Computed values

C₁₄H₂₄Si₂ (C2/m) | mTASK (remark: doubtful) | hole mass (harmonic mean over directions): 4.117 m_e
Be2Zn3Se3Te2 (Cm) | r²SCAN (remark: doubtful) | hole mass (harmonic mean over directions): 0.467 m_e
C4H6I2N2Zn (Cmcm), at 8 GPa | MS1 (remark: doubtful) | hole mass (harmonic mean over directions): 0.582 m_e
PbSnSeTe (P6₃mc) | LDA | hole mass (harmonic mean over directions): 0.322 m_e
C₂H₆Se₂ (P2₁2₁2₁) | r²SCAN+rVV10 | hole mass (harmonic mean over directions): 2.558 m_e
Ba₂Sc₂O₅ (P4/mmm), 9 GPa | GGA-PBEsol (remark: doubtful) | hole mass (harmonic mean over directions): 1.058 m_e
HfMo₂S₈ (P3̄m1) | r²SCAN+D3(BJ) | hole mass (harmonic mean over directions): 0.704 m_e
KNbO₃ (P4mm), biaxially strained by +1% in the (110) plane | r²SCAN (remark: doubtful) | hole mass (harmonic mean over directions): 1.510 m_e